Simulation summary

## Rb$_{2}$TlInF$_{6}$ in No. 87
r2SCAN+rVV10 results
ρ$_{calc}$: 5.23 g/cm3
signed distance to the hull of all other phases (positive above): 6 meV atom⁻¹
cohesive energy: 3.97 eV/atom

## PtGe$_{2}$ in No. 58
r2SCAN results
ρ$_{calc}$: 10.62 g/cm3
signed distance to the hull of all other phases (positive above): 17 meV atom⁻¹
cohesive energy: 4.79 eV/atom
electronic density of states at the Fermi level N(E$_{F}$): 0.34 per eV per atom

## hexagonal Li$_{2}$O$_{2}$ in No. 194
r2SCAN+rVV10 results
ρ$_{calc}$: 2.42 g/cm3
signed distance to the hull of all other phases (positive above): -45 meV atom⁻¹
cohesive energy: 3.80 eV/atom
measured: density 2.31 g/cm³ (hexagonal, 298 K)

## Ag$_{2}$PbBr$_{4}$ in No. 65
r2SCAN results
ρ$_{calc}$: 6.10 g/cm3
signed distance to the hull of all other phases (positive above): 27 meV atom⁻¹

## Rb$_{3}$C$_{6}$H$_{2}$ in No. 166
r2SCAN+rVV10 results
ρ$_{calc}$: 2.81 g/cm3
signed distance to the hull of all other phases (positive above): 6 meV atom⁻¹
cohesive energy: 4.99 eV/atom
electronic density of states at the Fermi level N(E$_{F}$): 0.18 per eV per atom

## Ba4Sb4I3 in I4/mmm
optB86b-vdW results
ρ$_{calc}$: 5.68 g/cm3
signed distance to the hull of all other phases (positive above): 57 meV atom⁻¹
electronic density of states at the Fermi level N(E$_{F}$): 0.33 per eV per atom

## CdThSe$_{3}$ in No. 63
r2SCAN+rVV10 results
ρ$_{calc}$: 7.57 g/cm3
signed distance to the hull of all other phases (positive above): 24 meV atom⁻¹
cohesive energy: 4.65 eV/atom

## Sr2MgMoN4 in P3121
PBEsol results
ρ$_{calc}$: 4.45 g/cm3

## double perovskite Sr$_{2}$AlSbO$_{6}$
r2SCAN results
ρ$_{calc}$: 5.94 g/cm3
signed distance to the hull of all other phases (positive above): -28 meV atom⁻¹
cohesive energy: 5.46 eV/atom

## YHBr in No. 166
PBE results
ρ$_{calc}$: 4.15 g/cm3
signed distance to the hull of all other phases (positive above): -63 meV atom⁻¹
cohesive energy: 3.89 eV/atom
electronic density of states at the Fermi level N(E$_{F}$): 0.17 per eV per atom

## Na2BiSb in Fm-3m
r2SCAN results
ρ$_{calc}$: 5.82 g/cm3
signed distance to the hull of all other phases (positive above): 137 meV atom⁻¹
cohesive energy: 2.03 eV/atom
electronic density of states at the Fermi level N(E$_{F}$): 0.39 per eV per atom

## RbWPN$_{4}$ in No. 173
r2SCAN results
ρ$_{calc}$: 4.93 g/cm3
signed distance to the hull of all other phases (positive above): -25 meV atom⁻¹
cohesive energy: 5.14 eV/atom

## NbBr$_{2}$F$_{2}$ in No. 139
rev-vdW-DF2 results
ρ$_{calc}$: 3.85 g/cm3
signed distance to the hull of all other phases (positive above): 128 meV atom⁻¹
electronic density of states at the Fermi level N(E$_{F}$): 0.90 per eV per atom

## Sn$_{5}$O$_{2}$(PO$_{4}$)$_{2}$ in No. 5
r2SCAN results
ρ$_{calc}$: 4.50 g/cm3
signed distance to the hull of all other phases (positive above): 70 meV atom⁻¹
cohesive energy: 4.81 eV/atom

## BaIn4P4 in P-3m1
r2SCAN results
ρ$_{calc}$: 4.89 g/cm3
signed distance to the hull of all other phases (positive above): 33 meV atom⁻¹
cohesive energy: 3.36 eV/atom

## Li2BaPb in F-43m
r2SCAN results
ρ$_{calc}$: 4.88 g/cm3
signed distance to the hull of all other phases (positive above): 175 meV atom⁻¹
cohesive energy: 2.36 eV/atom

## Li$_{3}$Sn in No. 194
r2SCAN results
ρ$_{calc}$: 2.84 g/cm3
signed distance to the hull of all other phases (positive above): 99 meV atom⁻¹
cohesive energy: 2.33 eV/atom
electronic density of states at the Fermi level N(E$_{F}$): 0.47 per eV per atom

## CuAlTe$_{2}$ in No. 122
r2SCAN results
ρ$_{calc}$: 5.24 g/cm3
signed distance to the hull of all other phases (positive above): -46 meV atom⁻¹
cohesive energy: 3.43 eV/atom
measured: density 5.5 g/cm³ (chalcopyrite)

## LuNiSn$_{4}$ in No. 65
r2SCAN results
ρ$_{calc}$: 8.67 g/cm3
signed distance to the hull of all other phases (positive above): 68 meV atom⁻¹
cohesive energy: 3.94 eV/atom
electronic density of states at the Fermi level N(E$_{F}$): 0.37 per eV per atom

## NaMgBi in P63mc
r2SCAN+rVV10 results
ρ$_{calc}$: 5.16 g/cm3
signed distance to the hull of all other phases (positive above): 35 meV atom⁻¹
cohesive energy: 2.32 eV/atom

## BaTl$_{2}$Sb in No. 123
PBEsol results
ρ$_{calc}$: 8.86 g/cm3
electronic density of states at the Fermi level N(E$_{F}$): 0.36 per eV per atom

## MgIn$_{2}$Se$_{4}$ in No. 82
r2SCAN results
ρ$_{calc}$: 4.68 g/cm3
signed distance to the hull of all other phases (positive above): 6 meV atom⁻¹
cohesive energy: 3.30 eV/atom

## defect chalcopyrite HgGa$_{2}$S$_{4}$
r2SCAN+rVV10 results
ρ$_{calc}$: 4.96 g/cm3
signed distance to the hull of all other phases (positive above): -26 meV atom⁻¹
cohesive energy: 3.41 eV/atom
measured: density 4.95 g/cm³ (chalcopyrite type)

## Na2NiIrH6 in Fm-3m
r2SCAN results
ρ$_{calc}$: 5.95 g/cm3
cohesive energy: 3.07 eV/atom
electronic density of states at the Fermi level N(E$_{F}$): 0.129 per eV per atom